First-principles data

Calculations on an Al atom (bonded to 4 O at 1.74 to 1.82 Å; 4.7 Å from the defect's centre; 1.9 Å into the amorphous Al2O3 from the interface) at interstitial H (charge +1; 1.9 Å into the amorphous SiO2 from the interface) in a stack of a-Al2O3 on a-SiO2 with HSE06 ΔSCF (remark: atoms' shifts narrowly missed their lab check; one small model of the interface; the frozen core made Al's shifts 12% off in test molecules) yield a XPS binding-energy shift of Al 2p from the same atom's defect-free value of 0.34 eV. Calculations on an Al atom (bonded to 3 O at 1.75 to 1.85 Å and 1 N at 1.88 Å; 3.6 Å from the defect's centre; 0.8 Å into the amorphous Al2O3 from the interface at the N face (000-1) of Al0.25Ga0.75N) at an O vacancy (charge 0; 2.9 Å into the amorphous Al2O3 from the interface at the N face (000-1) of Al0.25Ga0.75N) in a stack of Al2O3-on-Al0.25Ga0.75N heterostructure with (0001) substrate orientation with PBEsol ΔSCF on HSE06 geometries (remark: atoms' shifts narrowly missed their lab check; one small model of the interface; the glass has partly ordered; the frozen core made Al's shifts 12% off in test molecules; includes this model's interface dipole) yield a ΔBE(Al 2p) vs. the interior average of defect-free Al0.25Ga0.75N of 0.97 eV, an initial-state component of the Al 2p binding-energy shift, referenced to the average peak position inside the pristine Al0.25Ga0.75N of 0.51 eV and a final-state contribution to the Al 2p binding-energy shift relative to the mean line inside defect-free Al0.25Ga0.75N of 0.46 eV. Calculations on the vacancy-N pair (Vac_O–N_O) in corundum (Al2O3) (charge -1, atom: Al with 4 O at 1.86 to 2.02 Å and 1 N at 1.88 Å, 1.9 Å from the defect) with r²SCAN ΔSCF (remark: such values missed their lab check, which had only other elements) yield a ΔBE(Al 2p) vs. defect-free bulk of -1.30 eV, an initial-state component of the aluminum 2p XPS chemical shift, referenced to the defect-free host of -0.98 eV and a screening contribution to the Al 2p binding-energy shift with respect to the pristine crystal of -0.32 eV. With r²SCAN ΔSCF on HSE06 geometries, we obtain for an Al atom (bonded to 4 O at 1.78 to 1.92 Å; 2.1 Å from the defect's centre; 0.1 Å into the amorphous Al2O3 from the interface) at an O vacancy (charge +2; 0.6 Å into the amorphous ZrO2 from the interface) in a stack of a-ZrO2 on a-Al2O3 (remark: atoms' shifts narrowly missed their lab check; one small model of the interface; includes a wider rearrangement of the stack; the frozen core made Al's shifts 12% off in test molecules) a ΔEB(Al 2p) referenced to the average line position inside the a-Al2O3 layer without the defect of 1.33 eV. Calculations on an Al atom (bonded to 3 O at 1.72 to 1.77 Å and 1 N at 1.87 Å; bonded to the added N; 0.5 Å into the amorphous Al2O3 from the interface) at an O vacancy with added N (charge +1; 0.1 Å into the amorphous InGaZnO4 from the interface) in a stack of amorphous Al2O3 on amorphous InGaZnO4 with PBEsol ΔSCF on HSE06 geometries (remark: atoms' shifts narrowly missed their lab check; one small model of the interface; includes a wider rearrangement of the stack; the frozen core made Al's shifts 12% off in test molecules) yield a ΔEB(Al 2p) referenced to the average line position inside the a-Al2O3 layer without the defect of 0.34 eV, an initial-state contribution to the Al 2p core-level shift relative to the mean line position inside defect-free amorphous Al2O3 of 0.54 eV and a final-state contribution to the Al 2p core-level shift relative to the mean line inside defect-free amorphous Al2O3 of -0.20 eV. Calculations on Mg substituting for Al in wurtzite AlN (charge -1, atom: Al with 4 N at 1.84 to 1.91 Å, 3.1 Å from the defect) with PBEsol ΔSCF on r²SCAN geometries (remark: such values missed their lab check, which had only other elements) yield a ΔBE(Al 2p) vs. defect-free bulk of -0.61 eV. With PBEsol ΔSCF on HSE06 geometries, we obtain for an Al atom (bonded to 4 O at 1.76 to 1.83 Å; 3.3 Å from the defect's centre; 3.8 Å into the amorphous Al2O3 from the interface) at interstitial H (charge +1; 1.5 Å into the amorphous Al2O3 from the interface) in a stack of interface model of orthorhombic Hf0.5Zr0.5O2(100) on a-Al2O3 (remark: atoms' shifts narrowly missed their lab check; one small model of the interface; the alloy is an ordered stand-in; the frozen core made Al's shifts 12% off in test molecules) a XPS binding-energy shift of Al 2p from the same atom's defect-free value of 0.20 eV, an Al 2p ΔBE, initial-state part (with defect minus without, same atom) of 0.20 eV and a final-state (screening) contribution to the Al 2p binding energy shift relative to the same atom in the defect-free structure of 0.00 eV. With r²SCAN ΔSCF, we obtain for Al on the As site in zinc blende AlAs (charge -2, atom: Al with 4 Al at 2.44 to 2.45 Å, part of the defect) (remark: such values missed their lab check, which had only other elements) a ΔBE(Al 2p) vs. defect-free bulk of -4.22 eV, an initial-state component of the aluminum 2p XPS chemical shift, referenced to the defect-free host of -3.93 eV and a screening contribution to the Al 2p binding-energy shift with respect to the pristine crystal of -0.29 eV.